Relaxed structures from a DFT study of interstitial H near the interface of amorphous La2O3 on amorphous SiO2

They can include metastable forms and reference structures, such as a clean host or a free molecule. Learned potentials proposed many of the starting structures, and made any amorphous part.

A periodic cell (HLa36O124Si35, charge +2, net moment 1 μB), relaxed in r2SCAN:
196
Lattice="11 0 0 0 11 0 0 0 26.0342" pbc="T T T"
Si 1.41 3.864 0.047
O 4.612 5.777 0.069
O 5.752 8.113 0.272
O 0.944 8.163 0.324
La 1.362 0.83 0.454
O 7.428 10.851 0.551
La 8.735 2.956 0.741
O 9.982 0.461 0.805
O 2.77 3.304 0.81
La 10.418 6.328 0.8
O 0.143 3.358 0.926
O 3.054 10.413 1.091
La 2.86 7.103 1.355
O 6.1 3.267 1.521
O 8.813 4.994 2.157
La 7.274 9.022 2.421
O 5.422 10.601 2.426
O 0.978 6.109 2.543
La 6.476 5.332 2.712
O 9.565 8.493 2.674
O 1.314 0.874 2.947
O 8.603 2.038 2.861
O 4.135 5.77 2.939
La 2.727 3.893 3.248
La 10.066 0.026 3.273
La 6.347 1.583 3.39
O 2.749 8.329 3.395
La 3.208 10.625 3.44
O 6.458 7.499 3.984
O 3.987 2.216 4.127
La 0.237 7.601 4.148
La 9.644 3.921 4.174
O 7.924 10.322 4.397
O 6.917 4.009 4.505
O 0.999 3.718 4.792
La 4.074 7.159 4.937
O 10.168 1.672 5.048
O 0.342 9.85 5.019
La 1.34 1.545 5.649
O 3.575 4.968 5.625
O 10.011 5.812 5.629
O 6.232 1.343 5.802
O 1.823 7.388 6.05
La 7.539 8.504 5.997
La 5.301 3.481 6.141
O 3.05 10.718 6.094
La 8.434 1.007 6.367
La 1.396 5.164 6.685
O 5.418 8.165 6.811
La 1.381 9.424 7.04
O 1.633 2.808 7.628
O 8.723 3.092 7.563
O 7.447 10.315 7.635
La 4.995 10.64 7.561
La 8.812 5.616 7.788
O 8.962 7.937 7.825
O 10.722 0.261 7.866
O 6.102 4.904 8.083
O 5.025 1.974 8.327
O 10.906 5.161 8.596
O 3.127 9.16 8.62
O 2.847 5.484 8.852
La 4.761 6.889 8.927
La 10.634 2.634 8.999
La 9.322 9.859 9.151
La 7.026 2.979 9.253
La 3.263 3.161 9.26
O 5.027 9.279 9.76
O 8.909 1.378 10.05
O 8.46 4.661 10.111
La 1.111 5.996 10.436
O 1.227 3.513 10.648
O 0.306 8.673 10.56
O 2.902 1.13 10.829
La 2.598 9.531 10.92
H 3.807 0.91 11.11
O 6.044 6.707 11.1
O 3.101 7.269 11.182
O 8.48 9.813 11.398
O 4.137 3.815 11.53
O 6.489 2.386 11.567
La 6.329 8.909 11.709
La 8.011 5.401 12.126
La 8.531 1.189 12.232
Si 5.37 3.183 12.409
O 4.729 10.574 12.398
La 2.001 2.683 12.596
O 10.601 6.27 12.63
La 10.238 8.775 12.702
La 4.253 6.122 12.803
O 0.111 1.465 13.032
O 1.885 5.07 13.117
O 1.527 9.694 13.121
O 8.87 3.4 13.202
O 5.993 4.46 13.168
O 8.132 7.658 13.333
O 4.568 2.096 13.376
Si 4.701 0.483 13.716
Si 0.535 5.652 13.812
O 5.648 7.78 13.873
O 9.525 10.721 13.979
O 3.309 0.232 14.512
Si 10.626 0.8 14.452
O 6.09 0.308 14.567
Si 7.099 7.778 14.595
Si 2.044 10.203 14.558
Si 9.453 3.513 14.7
O 10.762 4.503 14.667
O 0.953 6.865 14.86
O 0.854 0.082 15.262
O 9.939 2.059 15.262
O 3.509 6.333 15.389
O 2.536 8.893 15.387
O 7.36 9.16 15.406
O 8.271 4.111 15.646
O 7.388 6.58 15.648
Si 2.227 7.355 15.741
Si 6.691 10.539 15.891
O 5.637 4.747 16.149
Si 7.229 5.137 16.346
Si 4.226 5.393 16.583
O 7.793 0.435 16.662
O 3.103 4.28 16.927
O 5.438 10.261 16.87
O 2.076 7.292 17.349
O 0.962 2.884 17.722
O 4.475 6.393 17.828
O 7.6 5.17 17.932
Si 8.271 1.162 18.026
O 9.88 1.342 18.104
O 7.552 2.605 18.171
Si 2.376 3.523 18.167
Si 3.332 7.413 18.394
Si 5.18 9.876 18.417
O 3.909 8.899 18.48
O 3.408 2.372 18.624
Si 10.746 2.553 18.751
O 9.752 3.835 18.907
Si 8.131 3.954 18.872
O 6.524 9.157 19.016
O 4.829 0.217 19.251
O 7.844 0.345 19.343
O 1.972 4.542 19.369
Si 3.76 1.296 19.777
O 2.884 6.934 19.842
Si 7.599 9.902 19.988
O 0.368 2.175 20.209
O 9.046 9.2 20.228
O 2.421 0.524 20.252
O 7.594 4.084 20.392
Si 2.518 5.523 20.529
O 4.398 2.146 21.008
Si 1.096 1 21.067
O 3.85 4.805 21.09
O 0.357 8.213 21.193
O 0.029 10.804 21.164
Si 10.262 9.399 21.307
O 6.816 10.087 21.386
O 1.497 5.925 21.732
Si 4.396 3.513 21.866
Si 7.446 3.828 21.973
Si 1.355 7.478 22.24
O 2.888 8.073 22.258
O 5.875 3.841 22.395
O 1.64 1.52 22.508
O 8.031 2.38 22.457
O 8.135 5.028 22.794
O 9.566 9.37 22.758
Si 6.331 10.057 22.89
O 3.5 3.309 23.21
O 4.779 9.665 23.151
Si 3.891 8.335 23.476
O 6.424 0.526 23.568
O 0.832 7.756 23.747
Si 7.593 1.645 23.846
Si 2.464 2.142 23.757
O 7.195 8.994 23.75
O 4.923 7.155 23.854
Si 8.78 8.683 23.96
O 9.031 7.107 24.095
Si 8.331 5.646 24.27
O 8.846 0.863 24.54
O 1.363 2.912 24.699
O 3.387 1.275 24.771
O 3.051 8.638 24.85
O 0.979 10.323 24.756
O 7.017 2.688 24.91
Si 1.344 8.802 24.938
O 6.902 5.92 25.034
O 9.25 4.818 25.262
Si 5.572 6.823 25.331
O 9.209 9.318 25.385
La 4.904 3.51 25.636
O 1.461 5.44 25.87
Si 8.867 10.848 25.854
La 4.926 10.467 26.031

A periodic cell (HLa36O124Si35, charge +2, net moment 1 μB), relaxed in r2SCAN:
196
Lattice="11 0 0 0 11 0 0 0 26.0342" pbc="T T T"
La 4.898 10.443 0.009
Si 1.394 3.89 0.093
O 4.616 5.785 0.058
O 5.797 8.105 0.263
O 0.96 8.179 0.358
La 1.377 0.851 0.477
O 7.445 10.889 0.617
La 8.761 2.992 0.667
O 10.019 0.445 0.787
La 10.355 6.42 0.822
O 2.763 3.358 0.865
O 0.138 3.339 0.96
O 3.04 10.439 1.105
La 2.82 6.991 1.375
O 6.077 3.242 1.522
O 8.756 5.033 2.108
La 7.257 8.947 2.375
O 5.412 10.528 2.391
O 0.89 6.027 2.589
O 9.542 8.399 2.611
O 8.675 2.068 2.756
La 6.477 5.265 2.785
O 1.381 0.931 3.026
O 4.103 5.684 2.957
La 10.064 0.014 3.25
La 6.46 1.494 3.237
La 2.77 3.782 3.331
O 2.694 8.264 3.394
La 3.207 10.569 3.489
O 6.413 7.481 4.007
La 9.754 3.929 4.054
O 4.221 2.164 4.222
La 0.208 7.57 4.176
O 7.89 10.405 4.285
O 7.031 3.895 4.532
O 1.057 3.613 4.836
O 10.062 1.688 5.003
La 4.017 7.147 4.96
O 0.236 9.835 4.974
O 5.892 1.188 5.606
O 3.614 4.897 5.618
O 10.074 5.744 5.602
La 1.176 1.437 5.783
La 7.386 8.638 5.993
O 2.92 10.629 5.971
O 1.819 7.351 6.101
La 5.368 3.532 6.179
La 8.351 1.132 6.335
La 1.418 5.1 6.726
O 5.248 8.256 6.811
La 1.218 9.374 7.071
O 8.619 3.111 7.565
O 7.359 10.442 7.58
O 10.432 0.367 7.678
O 1.515 2.764 7.71
La 8.805 5.647 7.726
O 8.855 8.003 7.705
La 4.739 10.58 7.658
O 6.26 5.021 8.019
O 5.046 2.093 8.248
O 10.901 5.198 8.583
O 2.655 10.065 8.666
O 2.89 5.377 8.836
La 4.855 6.8 9.017
La 10.526 2.748 9.092
La 9.171 9.946 9.075
La 6.996 3.03 9.32
La 3.18 3.054 9.321
O 5.092 9.108 9.758
O 8.825 1.395 10.062
O 8.542 4.619 10.114
La 1.137 6.03 10.45
O 0.343 8.525 10.521
O 1.182 3.506 10.702
La 2.681 9.556 10.839
O 2.936 1.179 11.012
O 6.105 6.612 11.103
O 3.164 7.221 11.076
H 3.822 0.927 11.332
O 8.501 9.821 11.35
O 4.145 3.837 11.547
O 6.482 2.412 11.609
La 6.338 8.902 11.656
La 8.037 5.396 12.142
La 8.487 1.16 12.264
Si 5.362 3.212 12.449
O 4.843 10.655 12.373
O 10.609 6.263 12.642
La 10.271 8.764 12.626
La 1.971 2.709 12.671
La 4.268 6.135 12.801
O 0.077 1.457 13.004
O 1.914 5.115 13.115
O 1.549 9.686 13.07
O 8.858 3.379 13.208
O 5.995 4.486 13.205
O 8.162 7.656 13.32
O 4.572 2.133 13.432
Si 4.745 0.512 13.722
Si 0.55 5.651 13.818
O 5.665 7.78 13.854
O 9.532 10.687 13.968
Si 10.627 0.776 14.427
O 3.348 0.193 14.48
Si 2.063 10.187 14.509
O 6.123 0.35 14.594
O 10.809 4.445 14.627
Si 7.118 7.785 14.572
Si 9.469 3.49 14.694
O 0.946 6.837 14.899
O 0.885 0.087 15.213
O 9.94 2.03 15.255
O 3.523 6.335 15.399
O 2.533 8.878 15.353
O 7.362 9.165 15.393
O 8.313 4.128 15.648
O 7.403 6.588 15.631
Si 2.233 7.35 15.746
Si 6.715 10.544 15.898
O 5.66 4.755 16.162
Si 7.254 5.149 16.338
Si 4.247 5.401 16.591
O 7.83 0.418 16.677
O 3.125 4.285 16.936
O 5.459 10.277 16.88
O 2.091 7.311 17.356
O 0.976 2.899 17.73
O 4.487 6.401 17.84
O 7.625 5.186 17.926
Si 8.295 1.171 18.029
O 9.903 1.35 18.12
O 7.577 2.617 18.148
Si 2.388 3.543 18.177
Si 3.347 7.426 18.401
Si 5.192 9.895 18.425
O 3.926 8.911 18.486
O 3.412 2.392 18.651
Si 10.763 2.568 18.761
O 9.767 3.846 18.916
Si 8.146 3.964 18.861
O 6.535 9.181 19.034
O 4.833 0.234 19.259
O 7.855 0.377 19.357
O 1.973 4.571 19.368
Si 3.77 1.312 19.796
O 2.892 6.957 19.852
Si 7.602 9.937 20.003
O 0.388 2.2 20.221
O 2.435 0.541 20.286
O 9.043 9.23 20.258
O 7.594 4.078 20.379
Si 2.514 5.547 20.535
O 4.411 2.161 21.029
Si 1.106 1.025 21.088
O 3.84 4.82 21.101
O 0.341 8.234 21.231
O 0.038 10.831 21.181
Si 10.261 9.433 21.333
O 6.809 10.139 21.395
O 1.489 5.945 21.738
Si 4.399 3.534 21.875
Si 7.449 3.829 21.96
Si 1.343 7.491 22.265
O 2.876 8.085 22.274
O 8.015 2.373 22.449
O 5.88 3.872 22.393
O 1.634 1.553 22.535
O 8.164 5.018 22.777
O 9.563 9.43 22.786
Si 6.309 10.085 22.892
O 4.761 9.681 23.146
O 3.508 3.331 23.225
Si 3.889 8.345 23.482
O 6.394 0.546 23.591
O 7.177 9.022 23.747
Si 7.573 1.657 23.845
Si 2.462 2.177 23.78
O 4.929 7.17 23.85
O 0.837 7.764 23.781
O 9.012 7.137 24.048
Si 8.76 8.713 23.957
Si 8.342 5.665 24.242
O 8.817 0.876 24.56
O 1.373 2.95 24.734
O 3.383 1.312 24.8
O 0.998 10.334 24.78
O 7.011 2.724 24.893
O 3.066 8.641 24.87
O 6.906 5.913 25.001
Si 1.359 8.812 24.968
O 9.283 4.872 25.244
Si 5.586 6.823 25.32
O 9.168 9.319 25.403
La 4.892 3.516 25.636
O 1.419 5.465 25.911
Si 8.863 10.859 25.875

A periodic cell (HLa36O124Si35, charge +2, net moment 1 μB), relaxed in HSE06:
196
Lattice="11 0 0 0 11 0 0 0 26.0342" pbc="T T T"
O 4.561 5.798 0.01
La 4.951 10.462 0.011
Si 1.388 3.868 0.061
O 5.709 8.124 0.275
O 0.98 8.175 0.301
La 1.364 0.843 0.445
O 7.435 10.813 0.569
O 9.987 0.439 0.839
La 8.762 2.983 0.77
O 2.758 3.341 0.829
La 10.389 6.428 0.849
O 0.145 3.262 0.906
O 3.081 10.458 1.086
La 2.85 7.1 1.356
O 6.066 3.321 1.56
O 8.85 4.962 2.206
O 5.44 10.643 2.443
La 7.287 9.05 2.485
O 0.982 6.169 2.554
O 9.551 8.368 2.604
La 6.513 5.37 2.737
O 1.306 0.828 2.947
O 8.589 2.031 2.895
O 4.163 5.788 2.933
La 10.097 0.035 3.287
La 2.765 3.947 3.251
La 6.321 1.651 3.369
O 2.81 8.34 3.384
La 3.229 10.606 3.404
O 6.453 7.515 4.008
O 3.91 2.224 4.168
La 9.647 3.901 4.207
La 0.194 7.571 4.181
O 7.987 10.242 4.444
O 6.889 4.065 4.508
O 1.014 3.755 4.761
La 4.067 7.16 4.933
O 0.326 9.795 4.995
O 10.223 1.659 5.061
La 1.437 1.589 5.553
O 3.581 4.979 5.619
O 6.307 1.423 5.728
O 10.011 5.79 5.652
La 5.316 3.505 6.149
O 1.806 7.378 6.053
La 7.499 8.474 6.052
O 3.06 10.719 6.095
La 8.438 0.967 6.333
La 1.414 5.157 6.688
O 5.376 8.148 6.835
La 1.385 9.449 6.999
O 1.664 2.771 7.581
O 8.741 3.044 7.574
O 7.417 10.31 7.616
La 4.966 10.599 7.602
La 8.839 5.583 7.815
O 10.713 0.189 7.911
O 8.886 7.891 7.871
O 6.108 4.878 8.068
O 5.048 1.951 8.305
O 10.925 5.114 8.595
O 3.118 9.174 8.632
La 10.663 2.539 8.931
O 2.865 5.422 8.854
La 4.752 6.852 8.936
La 7.046 2.959 9.239
La 3.269 3.099 9.237
La 9.3 9.827 9.161
O 4.99 9.247 9.751
O 8.932 1.378 10.05
O 8.407 4.682 10.11
La 1.125 5.881 10.444
O 1.236 3.447 10.608
O 0.253 8.732 10.564
O 2.905 1.074 10.813
La 2.532 9.479 10.912
H 3.795 0.838 11.116
O 5.995 6.701 11.102
O 3.052 7.226 11.177
O 8.432 9.81 11.39
O 6.484 2.366 11.544
O 4.125 3.781 11.499
La 6.305 8.896 11.711
La 7.981 5.391 12.122
La 8.543 1.198 12.21
Si 5.358 3.157 12.378
O 4.739 10.552 12.411
La 2.012 2.643 12.563
O 10.605 6.267 12.613
La 10.205 8.771 12.683
La 4.245 6.101 12.784
O 0.116 1.485 13.036
O 5.969 4.442 13.13
O 1.86 5.023 13.088
O 1.485 9.684 13.11
O 8.844 3.403 13.198
O 8.118 7.64 13.326
O 4.555 2.078 13.351
Si 4.682 0.471 13.717
Si 0.527 5.634 13.794
O 5.644 7.745 13.859
O 9.524 10.733 13.936
Si 10.616 0.806 14.437
O 3.27 0.23 14.477
Si 2.012 10.193 14.54
O 6.043 0.319 14.605
Si 7.089 7.77 14.59
Si 9.435 3.515 14.691
O 10.737 4.508 14.655
O 0.966 6.835 14.843
O 9.918 2.058 15.245
O 0.828 0.07 15.252
O 3.509 6.323 15.38
O 2.52 8.882 15.355
O 7.335 9.171 15.374
O 8.264 4.122 15.643
O 7.388 6.594 15.664
Si 2.227 7.346 15.724
Si 6.68 10.541 15.901
O 5.644 4.761 16.159
Si 7.235 5.148 16.358
O 7.79 0.445 16.649
Si 4.229 5.401 16.583
O 3.117 4.286 16.942
O 5.459 10.245 16.908
O 2.08 7.305 17.331
O 0.976 2.883 17.728
O 4.476 6.415 17.813
O 7.614 5.169 17.942
Si 8.279 1.167 18.014
O 9.886 1.351 18.094
O 7.567 2.61 18.189
Si 2.389 3.518 18.174
Si 3.329 7.423 18.383
O 3.905 8.904 18.494
Si 5.184 9.871 18.451
O 3.417 2.36 18.613
Si 10.756 2.553 18.75
O 9.771 3.838 18.899
Si 8.153 3.958 18.883
O 6.515 9.147 19.068
O 4.831 0.215 19.274
O 7.852 0.332 19.312
O 1.99 4.523 19.386
Si 3.769 1.305 19.782
O 2.874 6.929 19.821
Si 7.615 9.909 19.995
O 0.365 2.172 20.209
O 9.064 9.213 20.222
O 2.43 0.545 20.269
O 7.649 4.091 20.414
Si 2.526 5.527 20.529
O 4.407 2.175 20.995
Si 1.104 1.015 21.081
O 3.861 4.828 21.097
O 0.372 8.226 21.178
O 0.047 10.813 21.181
Si 10.278 9.408 21.302
O 6.865 10.143 21.4
O 1.51 5.944 21.728
Si 4.414 3.534 21.861
Si 7.471 3.844 21.993
Si 1.375 7.5 22.222
O 2.905 8.098 22.23
O 5.894 3.861 22.375
O 1.649 1.548 22.516
O 8.04 2.403 22.506
O 9.575 9.369 22.746
O 8.146 5.036 22.835
Si 6.352 10.09 22.891
O 4.799 9.696 23.114
O 3.529 3.321 23.207
Si 3.907 8.373 23.445
O 6.438 0.544 23.598
O 0.861 7.788 23.727
O 7.207 9.021 23.749
Si 2.481 2.172 23.76
O 4.936 7.196 23.829
Si 7.592 1.671 23.891
Si 8.789 8.701 23.953
O 9.028 7.128 24.103
Si 8.321 5.677 24.303
O 8.844 0.901 24.596
O 1.385 2.952 24.692
O 3.392 1.314 24.786
O 3.072 8.683 24.816
O 0.993 10.344 24.763
Si 1.37 8.826 24.921
O 7.004 2.7 24.959
O 6.886 5.961 25.044
O 9.219 4.876 25.334
Si 5.544 6.85 25.316
O 9.231 9.34 25.367
La 4.886 3.531 25.668
O 1.387 5.445 25.93
Si 8.872 10.849 25.878

A periodic cell (HLa36O124Si35, charge +1), relaxed in HSE06:
196
Lattice="11 0 0 0 11 0 0 0 26.0342" pbc="T T T"
O 4.55 5.76 0.017
Si 1.333 3.875 0.078
La 4.879 10.428 0.092
O 5.671 8.102 0.29
O 0.953 8.161 0.34
La 1.302 0.867 0.462
O 7.387 10.794 0.618
La 8.69 2.989 0.777
O 9.951 0.394 0.859
O 0.083 3.247 0.889
O 2.696 3.35 0.861
La 10.306 6.448 0.912
O 2.994 10.49 1.114
La 2.783 6.979 1.385
O 6.079 3.257 1.558
O 8.761 4.962 2.215
La 7.238 8.979 2.494
O 5.358 10.565 2.48
O 0.884 6.111 2.601
O 9.503 8.292 2.595
La 6.443 5.281 2.797
O 8.572 2.033 2.858
O 4.082 5.69 2.95
O 1.278 0.947 2.968
La 10.043 0.046 3.304
La 2.691 3.812 3.334
La 6.33 1.526 3.42
O 2.725 8.276 3.386
La 3.072 10.576 3.458
O 6.395 7.46 4.024
O 4.132 2.32 4.139
La 9.58 3.902 4.223
La 0.187 7.581 4.211
O 7.916 10.238 4.406
O 6.973 4.025 4.577
O 0.962 3.655 4.891
La 4.008 7.114 4.94
O 0.392 9.836 4.887
O 10.047 1.644 5.066
O 3.55 4.924 5.653
O 9.992 5.787 5.669
O 6.245 1.333 5.811
La 1.16 1.523 5.796
O 2.986 10.799 5.979
La 5.303 3.47 6.141
O 1.793 7.355 6.097
La 7.38 8.515 6.07
La 8.421 0.977 6.496
La 1.408 5.126 6.76
O 5.244 8.171 6.788
La 1.385 9.432 7.048
La 4.824 10.739 7.476
O 8.687 3.077 7.606
O 10.594 0.026 7.69
O 7.318 10.292 7.688
O 1.414 2.787 7.758
La 8.814 5.627 7.779
O 8.791 7.912 7.859
O 6.253 4.992 8.099
O 4.956 2.069 8.261
O 10.919 5.303 8.649
O 2.987 9.841 8.665
O 2.92 5.4 8.877
H 6.48 9.38 8.918
La 4.881 6.761 8.988
La 10.518 2.888 9.248
La 9.334 9.81 9.19
La 6.986 2.985 9.254
La 3.11 2.947 9.376
O 5.786 9.09 9.55
O 8.898 1.345 10.05
O 8.566 4.5 10.148
La 1.252 6.077 10.447
O 0.252 8.794 10.546
O 1.14 3.733 10.747
O 2.495 1.238 10.899
La 2.549 9.857 10.88
O 3.295 7.39 11.07
O 6.138 6.588 11.156
O 4.144 3.797 11.505
O 8.484 9.805 11.455
O 6.513 2.409 11.553
La 6.403 8.831 11.8
La 8.016 5.341 12.135
La 8.523 1.165 12.231
Si 5.362 3.165 12.391
O 4.786 10.498 12.368
La 1.981 2.635 12.587
O 10.655 6.316 12.625
La 10.255 8.783 12.704
La 4.268 6.124 12.765
O 0.031 1.483 13.026
O 1.947 5.138 13.132
O 1.491 9.679 13.129
O 8.823 3.372 13.249
O 5.972 4.438 13.169
O 4.589 2.052 13.341
O 8.154 7.615 13.376
Si 4.712 0.441 13.655
Si 0.572 5.669 13.799
O 5.679 7.683 13.938
O 9.518 10.719 14.014
O 3.32 0.189 14.45
Si 10.612 0.812 14.454
Si 2.034 10.197 14.545
O 6.077 0.275 14.559
O 10.777 4.497 14.607
Si 7.13 7.741 14.645
Si 9.468 3.513 14.714
O 0.948 6.847 14.905
O 0.875 0.122 15.24
O 9.961 2.073 15.295
O 3.516 6.345 15.415
O 2.509 8.897 15.398
O 7.356 9.154 15.415
O 8.318 4.136 15.69
O 7.455 6.599 15.741
Si 2.226 7.356 15.757
Si 6.69 10.536 15.887
O 5.67 4.781 16.184
Si 7.267 5.145 16.396
O 7.788 0.453 16.647
Si 4.247 5.416 16.598
O 5.461 10.265 16.897
O 3.141 4.29 16.958
O 2.084 7.306 17.367
O 0.98 2.896 17.736
O 4.486 6.416 17.845
Si 8.284 1.163 18.012
O 7.619 5.162 17.986
O 9.893 1.343 18.104
O 7.575 2.605 18.194
Si 2.393 3.536 18.182
Si 3.339 7.427 18.406
Si 5.184 9.885 18.438
O 3.911 8.912 18.495
O 3.405 2.37 18.638
Si 10.764 2.547 18.755
O 9.778 3.828 18.921
Si 8.16 3.942 18.907
O 6.511 9.159 19.062
O 4.827 0.227 19.265
O 7.855 0.334 19.316
O 1.986 4.55 19.385
Si 3.765 1.306 19.795
O 2.891 6.944 19.852
Si 7.596 9.919 20.007
O 0.378 2.165 20.212
O 2.434 0.535 20.288
O 9.039 9.217 20.254
O 7.653 4.058 20.434
Si 2.52 5.539 20.544
O 4.404 2.169 21.01
Si 1.105 1.008 21.093
O 3.844 4.821 21.113
O 0.328 8.216 21.218
O 0.044 10.807 21.185
Si 10.254 9.416 21.332
O 6.824 10.158 21.399
O 1.492 5.946 21.737
Si 4.403 3.529 21.877
Si 7.463 3.819 22.012
Si 1.34 7.493 22.257
O 2.862 8.104 22.255
O 5.885 3.859 22.377
O 1.634 1.546 22.53
O 8.02 2.372 22.521
O 8.147 5.008 22.845
O 9.552 9.413 22.776
Si 6.309 10.087 22.894
O 4.758 9.689 23.106
O 3.517 3.315 23.218
Si 3.866 8.378 23.468
O 6.395 0.535 23.606
O 7.17 9.009 23.73
Si 2.457 2.181 23.779
O 4.883 7.191 23.849
O 0.835 7.772 23.764
Si 7.55 1.654 23.907
O 9.006 7.131 24.046
Si 8.751 8.703 23.954
Si 8.305 5.685 24.301
O 8.787 0.878 24.632
O 1.361 2.977 24.693
O 3.354 1.323 24.814
O 3.04 8.696 24.841
O 0.942 10.33 24.789
O 6.958 2.704 24.948
O 6.867 5.985 25.022
Si 1.335 8.818 24.963
Si 5.511 6.832 25.325
O 9.191 4.903 25.352
O 9.159 9.312 25.39
La 4.841 3.481 25.728
Si 8.817 10.824 25.915
O 1.332 5.452 25.957

A periodic cell (HLa36O124Si35, charge +1), relaxed in HSE06:
196
Lattice="11 0 0 0 11 0 0 0 26.0342" pbc="T T T"
La 4.928 10.473 0.037
Si 1.367 3.877 0.069
O 5.677 8.134 0.266
O 0.95 8.196 0.291
La 1.348 0.846 0.458
O 7.42 10.814 0.578
O 9.974 0.435 0.843
La 8.742 3.009 0.793
O 2.738 3.348 0.839
O 0.125 3.245 0.894
La 10.342 6.464 0.884
O 3.044 10.426 1.078
La 2.816 7.133 1.366
O 6.049 3.38 1.569
O 8.841 4.95 2.222
O 5.405 10.686 2.432
O 9.465 8.224 2.539
La 7.264 9.077 2.525
O 0.958 6.191 2.565
La 6.502 5.441 2.76
O 1.293 0.843 2.933
O 8.557 2.051 2.904
O 4.144 5.826 2.929
La 10.084 0.08 3.298
La 2.749 4.002 3.266
La 6.284 1.701 3.368
O 2.773 8.35 3.384
La 3.202 10.602 3.424
O 6.378 7.574 4.053
O 3.865 2.264 4.206
La 9.609 3.911 4.244
La 0.118 7.549 4.211
O 7.965 10.226 4.449
O 6.87 4.178 4.517
O 1.001 3.8 4.772
O 0.21 9.769 4.908
O 10.242 1.681 5.048
La 3.994 7.196 4.969
La 1.473 1.642 5.537
O 3.562 5.003 5.619
O 6.406 1.583 5.652
O 9.972 5.788 5.675
O 3.004 10.677 5.979
O 1.746 7.389 6.087
La 7.372 8.51 6.112
La 5.32 3.542 6.174
La 8.459 0.953 6.345
La 1.412 5.167 6.733
O 5.231 8.168 6.909
La 1.262 9.512 6.989
O 1.613 2.747 7.601
O 8.747 3.029 7.582
O 7.36 10.331 7.644
La 8.808 5.556 7.834
La 4.771 10.484 7.789
O 10.523 0.175 7.865
O 8.753 7.87 7.886
O 6.223 4.898 8.068
O 5.024 1.979 8.296
O 10.921 5.117 8.621
O 2.712 9.901 8.693
O 2.895 5.361 8.849
La 10.623 2.559 8.972
La 4.861 6.739 9.042
La 9.184 9.814 9.147
La 7.043 2.891 9.252
La 3.218 3.035 9.28
O 5.11 9.047 9.814
O 8.892 1.35 10.072
O 8.44 4.584 10.131
La 1.127 5.931 10.458
O 0.306 8.464 10.606
O 1.21 3.416 10.652
O 2.947 1.102 10.949
La 2.637 9.454 10.854
O 3.136 7.148 11.121
O 6.07 6.576 11.16
H 3.824 0.844 11.274
O 8.483 9.783 11.411
O 4.148 3.773 11.525
O 6.491 2.342 11.57
La 6.332 8.854 11.7
La 8.005 5.335 12.136
La 8.542 1.147 12.24
Si 5.37 3.136 12.407
O 4.808 10.56 12.41
La 1.997 2.634 12.6
O 10.612 6.2 12.646
La 10.255 8.709 12.667
La 4.277 6.062 12.796
O 0.094 1.46 13.047
O 1.894 5.013 13.134
O 1.515 9.679 13.086
O 8.844 3.349 13.241
O 5.988 4.403 13.181
O 4.571 2.064 13.39
O 8.161 7.592 13.356
Si 4.72 0.455 13.727
Si 0.542 5.589 13.824
O 5.668 7.701 13.888
O 9.542 10.681 13.966
Si 10.627 0.764 14.449
O 3.319 0.175 14.492
Si 2.039 10.166 14.52
O 6.082 0.307 14.619
Si 7.118 7.737 14.599
Si 9.453 3.465 14.722
O 10.769 4.442 14.679
O 0.957 6.795 14.88
O 0.868 0.053 15.246
O 9.934 2.009 15.282
O 2.519 8.848 15.344
O 3.517 6.301 15.399
O 7.35 9.138 15.396
O 8.294 4.092 15.683
O 7.416 6.57 15.69
Si 2.23 7.319 15.732
Si 6.704 10.514 15.908
O 5.661 4.741 16.182
Si 7.256 5.125 16.374
Si 4.245 5.385 16.595
O 7.811 0.416 16.669
O 5.474 10.237 16.913
O 3.133 4.269 16.959
O 2.088 7.291 17.342
O 0.98 2.872 17.738
O 4.487 6.4 17.827
Si 8.289 1.153 18.025
O 7.623 5.156 17.962
O 9.896 1.332 18.121
O 7.58 2.596 18.195
Si 2.392 3.511 18.184
Si 3.338 7.41 18.388
O 3.912 8.894 18.495
Si 5.188 9.863 18.452
O 3.412 2.351 18.635
Si 10.764 2.54 18.764
O 9.78 3.825 18.915
Si 8.162 3.943 18.896
O 6.515 9.139 19.078
O 4.828 0.204 19.277
O 7.847 0.332 19.328
O 1.982 4.524 19.387
Si 3.769 1.291 19.797
O 2.884 6.922 19.828
Si 7.608 9.908 20.005
O 0.379 2.165 20.222
O 9.057 9.211 20.224
O 2.433 0.527 20.287
O 7.655 4.077 20.424
Si 2.522 5.523 20.533
O 4.411 2.159 21.008
Si 1.108 1.004 21.097
O 3.852 4.811 21.097
O 0.352 8.217 21.175
O 0.045 10.806 21.188
Si 10.266 9.405 21.308
O 6.858 10.147 21.407
O 1.505 5.944 21.729
Si 4.41 3.523 21.869
Si 7.467 3.843 22.004
Si 1.361 7.502 22.223
O 2.884 8.112 22.218
O 5.889 3.862 22.372
O 1.649 1.542 22.528
O 8.035 2.406 22.523
O 9.554 9.374 22.745
O 8.133 5.042 22.84
Si 6.33 10.105 22.895
O 4.774 9.714 23.09
O 3.525 3.315 23.211
Si 3.885 8.394 23.434
O 6.415 0.56 23.593
O 0.841 7.795 23.721
Si 2.474 2.174 23.776
O 4.918 7.22 23.811
O 7.184 9.04 23.755
Si 7.572 1.678 23.907
Si 8.764 8.713 23.957
O 8.993 7.139 24.091
Si 8.291 5.689 24.31
O 8.822 0.899 24.601
O 1.38 2.967 24.691
O 0.971 10.36 24.745
O 3.382 1.317 24.802
O 3.047 8.698 24.8
Si 1.346 8.843 24.914
O 6.979 2.707 24.971
O 6.846 5.97 25.033
O 9.183 4.896 25.347
Si 5.507 6.865 25.305
O 9.215 9.347 25.366
La 4.865 3.558 25.698
O 1.359 5.452 25.947
Si 8.854 10.852 25.888
O 4.509 5.821 26.016
